First-principles data

When ordered Sc$_{0.8}$Al$_{0.2}$N (I4/mmm) (at a pressure of 2.5 GPa) is calculated with DFT (PBE), the lattice parameter a is 3.141 Å, the c-axis lattice parameter is 22.00 Å, the crystallographic density D$_{x}$ is 4.237 g cm⁻³, the avg. NN distance r$_{NN}$ is 2.142 Å, the distance from nitrogen to the closest atom in its first coordination shell is 2.069 Å and the longest N bond length in the first coordination shell is 2.298 Å.

We ran DFT (PBEsol) on SnPb2Ge3 (I-4m2) and found that its average volume per atom is 30.6 Å^3/atom.